Formula; Space group; Functional; Remark; Energy relative to the composition-weighted average of Nb3Pt and Zr3Pt in their Pm-3n forms [meV per atom]
Zr3Nb3Pt2; R32, No. 155; WC; doubtful: it includes the strain energy of another functional's geometry; -10.83
ZrNb2Pt; Ama2, No. 40; DFT-HSE06; doubtful: it includes the strain energy of another functional's geometry; -10.08